## Ge(100)-(2×1), with one SH and one H on each dimer, and every SH on the same side of the row
HSE06 ΔSCF on r2SCAN+rVV10 geometries results
remark: its lab check passed, but had no case like this; a 3p hole stands in for the 3d one
Ge 3d5/2 core ionization energy at an interior site around 6 Å deep (from the vacuum level, calibrated to one experimental peak): 34.25 eV

## Si0.5Ge0.5(100), with OH on each dimer's Si and H on its Ge, on alternate sides of the row, surface Ge atom (bonded to H and 2 Ge, and to C of the adsorbate; 1.4 Å below the adsorbate-free surface's top heavy atom) beside reacted CO2 (inserted into a surface Ge-Si bond), coverage 0.82 per nm²
PBEsol ΔSCF on r2SCAN+rVV10 geometries results
remark: one random arrangement of the alloy; a 3p hole stands in for the 3d one; other products may be lower
Ge 3d5/2 binding energy (referenced to the vacuum level of the adsorbate-free surface, calibrated to one measured line): 33.85 eV
Ge 3d5/2 binding energy shift relative to the substrate peak: 0.48 eV